DFT results

| formula | case | functional | remark | highest harmonic wavenumber of H [cm-1] | Bader charge of H [e] |
|---|---|---|---|---|---|
| interstitial H in amorphous In-Zn oxide (In:Zn = 5:1) | charge -1, with H bonded to In at 1.71 Å, and 2.25 Å from the nearest O | r2SCAN meta-GGA | a learned potential made the glass; this method's wavenumbers just missed their lab check | 1776 | -0.31 |
| H_O in a-InGaZnO4 (cooling rate 270 K/ps) | one H–Ga bond (1.59 Å) and one H–In bond (2.36 Å), first O neighbour of H at 2.55 Å, defect in the +1 charge state | r2SCAN meta-GGA | a learned potential made the glass; this method's wavenumbers just missed their lab check | 1792 | -0.44 |
| one H sitting in an O vacancy of amorphous In-Ga oxide having In:Ga = 1:5 | Ga-bound H in charge state -1, bond length 1.52 Å, min. H···O separation 2.63 Å | r2SCAN meta-GGA | a learned potential made the glass; this method's wavenumbers just missed their lab check | 2092 | -0.37 |
| single hydrogen atom at an oxygen vacancy site in amorphous In-Ga-Zn oxide, cation ratio In:Ga:Zn = 2:1:1 | defect charge state +1, H environment: 3 bonded In (1.83, 2.18, 2.44 Å), nearest O (2.65 Å) | r2SCAN meta-GGA | a learned potential made the glass; this method's wavenumbers just missed their lab check | 1430 | -0.43 |
| H at an interstitial site in amorphous In-Ga-Zn oxide (In:Ga:Zn = 3:2:1 at. ratio) | one H–Zn bond (1.64 Å) and one H–In bond (1.86 Å), first O neighbour of H at 2.56 Å, defect in the -1 charge state | r2SCAN meta-GGA | a learned potential made the glass; this method's wavenumbers just missed their lab check | 1800 | -0.44 |
| single hydrogen atom at an oxygen vacancy site in amorphous In-Ga-Zn oxide, cation ratio In:Ga:Zn = 1:1:4 | q = +1, H–Zn = 1.65 and 1.66 Å, nearest O at 2.94 Å from H | r2SCAN meta-GGA | a learned potential made the glass; this method's wavenumbers just missed their lab check | 1464 | -0.39 |
| H at an interstitial site in amorphous In-Ga-Zn oxide (In:Ga:Zn = 1:3:2 at. ratio) | one H–Zn bond (1.56 Å) and one H–Ga bond (1.92 Å), first O neighbour of H at 2.34 Å, defect in the -1 charge state | r2SCAN meta-GGA | a learned potential made the glass; this method's wavenumbers just missed their lab check | 1777 | -0.42 |
| one H sitting in an O vacancy of amorphous In-Zn oxide having In:Zn = 2:1 | one H–Zn bond (1.70 Å) and one H–In bond (1.93 Å), first O neighbour of H at 2.88 Å, defect in the +1 charge state | r2SCAN meta-GGA | a learned potential made the glass; this method's wavenumbers just missed their lab check | 1443 | -0.43 |
| one H sitting in an O vacancy of amorphous In-Ga oxide having In:Ga = 1:2 | Ga-bound H in charge state +1, bond length 1.58 Å, min. H···O separation 2.64 Å | r2SCAN meta-GGA | a learned potential made the glass; this method's wavenumbers just missed their lab check | 1806 | -0.44 |
| interstitial H in amorphous In-Ga-Zn oxide (In:Ga:Zn = 4:1:1) | charge -1, with H bonded to In at 1.91 Å, In at 2.04 Å, and 2.58 Å from the nearest O | r2SCAN meta-GGA | a learned potential made the glass; this method's wavenumbers just missed their lab check | 1167 | -0.46 |
| H_i in a-Ga2O3 | q = -1, H–Ga = 1.54 and 2.15 Å, nearest O at 2.35 Å from H | r2SCAN meta-GGA | a learned potential made the glass; this method's wavenumbers just missed their lab check | 2037 | -0.43 |
| interstitial H in amorphous In-Ga oxide (In:Ga = 1:1) | charge -1, with H bonded to Ga at 1.71 Å, In at 1.98 Å, and 2.35 Å from the nearest O | r2SCAN meta-GGA | a learned potential made the glass; this method's wavenumbers just missed their lab check | 1533 | -0.46 |
| interstitial H in amorphous In-Ga-Zn oxide (In:Ga:Zn = 3:1:1) | charge -1, with H bonded to Zn at 1.63 Å, In at 1.87 Å, In at 2.28 Å, and 2.44 Å from the nearest O | r2SCAN meta-GGA | a learned potential made the glass; this method's wavenumbers just missed their lab check | 1776 | -0.46 |
| an O vacancy holding one H in amorphous In-Ga-Zn oxide (In:Ga:Zn = 4:2:3) | charge -1, with H bonded to Zn at 1.74 Å, Zn at 1.78 Å, In at 2.27 Å, and 2.60 Å from the nearest O | r2SCAN meta-GGA | a learned potential made the glass; this method's wavenumbers just missed their lab check | 1305 | -0.48 |
| single hydrogen atom at an oxygen vacancy site in amorphous In-Ga-Zn oxide, cation ratio In:Ga:Zn = 1:1:2 | one H–Zn bond (1.81 Å) and one H–In bond (1.82 Å), first O neighbour of H at 2.46 Å, defect in the +1 charge state | r2SCAN meta-GGA | a learned potential made the glass; this method's wavenumbers just missed their lab check | 1531 | -0.44 |
| H at an interstitial site in amorphous In-Ga-Zn oxide (In:Ga:Zn = 5:1:6 at. ratio) | one H–Zn bond (1.62 Å) and one H–In bond (2.04 Å), first O neighbour of H at 2.71 Å, defect in the -1 charge state | r2SCAN meta-GGA | a learned potential made the glass; this method's wavenumbers just missed their lab check | 1608 | -0.46 |